Computed values

GeHgS(11-20) slab [P3m1, #156], 10.7-Å-thick slab / HSE06 (remark: doubtful: it includes the strain energy of another functional's geometry) / γ_surf 0.18 J m-2
PtTi2 [I4/mmm, #139] / vdW-DF-cx (remark: doubtful: it includes the strain energy of another functional's geometry) / ΔHf -0.72 eV atom⁻¹
SSe2Y2 [Cmcm, #63] / HSEsol / calculated largest spacing between adjacent energy levels near the Fermi level 1.237 eV / calculated occupied-unoccupied gap 1.237 eV
Al5NbNi2(1 0 0) slab [I4/mmm, #139], 3.9-Å-thick slab / HSE06 (remark: doubtful: it includes the strain energy of another functional's geometry) / γ_surf 1.92 J m-2